Simulation summary

Within ωB97M-V//ωB97X-D3(BJ), CoBr(CO)2⁺ → Br⁺ + Co(CO)2 in the gas phase (remark: not checked against measurements; the double hybrid and the other functionals disagree) is found to have a dissociation energy at 0 K of 6.62 eV.

Within DFT-r2SCAN, chlorine at the coincidence interface joining Rh(111) to bcc Ta(110) (one solute atom per 0.75 nm², matched at 6:5 surface cells, rotated by 19.5°, Ta strained by -0.4% and -2.4%) (remark: this method missed its lab check; an idealized interface, with no sites tried inside the Ta; the host has moments that may be an artifact; the conductor would break within itself first) is found to have a Rice-Wang change in the work of separation per solute atom (negative if embrittling) (solute on the Ta fracture surface) of -5.38 eV and a change in the work of separation per area (solute on the Ta fracture surface) of -1.15 J/m².

Within HISS + transition-state theory with r2SCAN prefactors, a-Ga2O3 with interstitial H (180-atom sample no. 8) (remark: a learned potential made the glass; the activation energy is too high, to judge by measurements; the highest saddle's energy is only estimated) is found to have a log10 of the defect's diffusivity in cm²/s (at 100 °C, Fermi level at the conduction band minimum, with trapping at charge -1) of -27.0, a log10 of the defect's diffusivity in cm²/s (at 200 °C, Fermi level at the conduction band minimum, with trapping at charge -1) of -21.7, a log10 of the defect's diffusivity in cm²/s (at 300 °C, Fermi level at the conduction band minimum, with trapping at charge -1) of -18.2 and a log10 of the defect's diffusivity in cm²/s (at 400 °C, Fermi level at the conduction band minimum, with trapping at charge -1) of -15.7.

Within PBEsol on HSE06 geometries, the point defect Os_i in diamond cubic Si (charge +1, spin 1/2, about D2d symmetry, nucleus: Si with 4 Si at 2.36 to 2.40 Å and 1 Os at 2.71 Å, 2.71 Å from the atom with the most spin, mean of 4 alike) (remark: sensitive to the k-mesh; the isotropic part lacks core polarization) is found to have an isotropic ²⁹Si hyperfine coupling a of 3.72 MHz and an axial ²⁹Si hyperfine coupling b (A∥ = a + 2b) of 0.39 MHz.

Within LAK on r2SCAN geometries, an In atom (bonded to 6 O; 3.78 Å from the defect) at interstitial H (charge -1; as a hydroxyl; nearest metals Zn at 2.5 Å, Zn at 2.6 Å, In at 2.6 Å, In at 2.6 Å and In at 2.8 Å) in amorphous In-Zn oxide (In:Zn = 2:1) (remark: such values missed their lab check, which had only other elements; a learned potential made the glass; it may ionize in a larger cell; metals trap two of the electrons, and in HSE06 such forms are almost never as stable as charge +1; includes a lasting rearrangement of the glass) is found to have a quadrupole coupling C_Q of ¹¹⁵In of -182 MHz.

Within scalar-relativistic r2SCAN, an isolated pair of neutral Be and N atoms (lowest electronic state found, spin-unrestricted) is found to have an expectation value of S² (0.25 Å apart) of 0.75, an expectation value of S² (0.3 Å apart) of 0.75, an expectation value of S² (0.35 Å apart) of 0.75, an expectation value of S² (0.4 Å apart) of 0.75, an expectation value of S² (0.45 Å apart) of 0.75 and an expectation value of S² (0.5 Å apart) of 0.75.

Within harmonic transition-state theory on rev-vdW-DF2, CH2CHCC* → CHCHCC* + H* on Ru(10-15) (remark: this method missed its lab check on barriers) is found to have a log10 of the forward rate constant in s⁻¹ (200 °C) of 8.1, a log10 of the forward rate constant in s⁻¹ (300 °C) of 9.0, a log10 of the forward rate constant in s⁻¹ (400 °C) of 9.6 and a log10 of the backward rate constant in s⁻¹ (300 °C, per site at unit coverages) of 8.0.

Within rev-vdW-DF2//r2SCAN+rVV10, Mo(CO)6 adsorbed on a full inhibitor layer of methanesulfonic acid (bound by MeSO3H + OH* → CH3SO3* + H2O; 3.6 per nm²), less one molecule per cell, on amorphous Al2O3 with 7.2 OH per 100 Å² of surface (1.11 nm² cell) (remark: not checked against measurements; one patch of a glass that a learned potential made; the slab has a lower form) is found to have a molecular adsorption energy (negative if bound) of -0.52 eV.

the reaction CH3NH2* → CH2NH2* + H* on Co/Si-terminated CoSi(100) was studied in harmonic transition-state theory on rev-vdW-DF2 (remark: this method missed its lab check on barriers), where its log10 of the forward rate constant in s⁻¹ (200 °C) equals 2.3, its log10 of the forward rate constant in s⁻¹ (300 °C) equals 4.0, its log10 of the forward rate constant in s⁻¹ (400 °C) equals 5.2, its log10 of the backward rate constant in s⁻¹ (300 °C, per site at unit coverages) equals 7.4 and its log10 of the reaction probability per collision from the gas (300 °C) equals -0.9.

monoclinic Au2Ni4Si7 (space group C2/m) (r2SCAN structure, axes b < c < a) was studied in LAK, where its product ρλ of resistivity and mean free path (constant mean free path, from the conductivity's mean over directions) equals 25.1 ×10⁻¹⁶ Ω m².

Within r2SCAN+rVV10, TiO2:Al,F (rutile, 1 Al_Ti + 1 F_O in 8 f.u.) (lowest arrangement found, (110) film at +2% biaxial strain, space group P1) (remark: not checked against measurements) is found to have a strain energy relative to the stress-free cell of 39.4 meV per formula unit and a mean in-plane stress (positive if tensile) of 8.9 GPa.

An In atom (with a share of the trapped electrons; neighbours O at 2.15, 2.17 and 2.18 Å; H at 2.43 Å; nearest metal Ga at 2.68 Å; 1.63 Å from the defect) at an O vacancy holding one H (charge -1; as H on metal; the missing O was bonded to 1 In and 2 Ga; nearest metals In at 1.6 Å, Ga at 1.7 Å, Ga at 2.0 Å, Zn at 3.4 Å and In at 3.8 Å) in amorphous mixed oxide of indium, gallium and zinc in the atomic proportions 1:2:1 was studied in DFT-r2SCAN (remark: such values missed their lab check, which had only other elements; a learned potential made the glass; metals trap two of the electrons, and in HSE06 such forms are almost never as stable as charge +1), where its quadrupole coupling C_Q of ¹¹⁵In equals -382 MHz and its field-gradient asymmetry η equals 0.47.

The point defect C_B in cubic BAs (with the pure elements as reservoirs) was studied in DFT-HSE06 (remark: not checked against measurements), where its formation energy with Fermi level in mid gap equals 2.85 eV, its most stable charge with Fermi level in mid gap equals 1 e, its formation energy with Fermi level at valence band top (charge +1) equals 1.93 eV and its formation energy with Fermi level at valence band top (charge 0) equals 3.49 eV.

An O atom (bonded to 2 Ga and 1 Zn; 3.69 Å from the defect) at an O vacancy holding one H (charge +1; as H on metal; the missing O was bonded to 3 In and 1 Zn; nearest metals In at 2.1 Å, In at 2.3 Å, In at 2.4 Å, Zn at 2.4 Å and Zn at 3.0 Å) in amorphous InGaZnO4 was studied in DFT-r2SCAN (remark: not checked against measurements; a learned potential made the glass; without the cell's charged background, about 0.2 eV higher per unit of positive charge; with the core hole its sign may differ), where its initial-state O 1s binding-energy shift (relative to its element's mean in the defect-free film) equals -0.59 eV and its initial-state O 1s binding-energy shift (relative to the same atom without the defect) equals 0.00 eV.

Within ωB97M-V without VV10//ωB97X-D3(BJ), gaseous ScCl2(SH) (name: dichloro(sulfanyl)scandium) (remark: not checked against measurements) is found to have a mean static electronic polarizability of 12.6 Å³.

Within PBE0-D3(BJ)//ωB97X-D3(BJ), gaseous SeCl4 (name: selenium tetrachloride) (remark: not checked against measurements) is found to have a vertical ionization energy of 10.30 eV, an adiabatic ionization energy (the cation is in loosely held pieces) of 9.77 eV, a vertical electron affinity of 2.07 eV and an anion vertical detachment energy of 4.70 eV.